Simulation summary

Task: estimate the SevenNet-l3i5 (machine-learned potential) result for a 2D sheet of Bi₃SbTeSe₅.
Answer: mixing energy relative to isostructural Bi₃SbTe₆ and Bi₃SbSe₆ sheets 16.18 meV/atom